Computed values

Crystal, Space group, Case, Theory, Remark, ZPE-uncorrected E_bind(P_i–vacancy) with attraction taken as positive [eV], Interstitial P–vacancy binding energy including zero-point energy (positive = attractive) [eV]
Ti₂N (dititanium nitride), P4₂/mnm, "phosphorus trapped by the nitrogen vacancy, P coordinated by 6 Ti", r2SCAN, "not checked against measurements; the lowest interstitial has a host atom off its site, which may take a high barrier to reach; in the undisturbed crystal it would dissolve less, bind to vacancies more strongly and perhaps move faster", 1.94, 1.94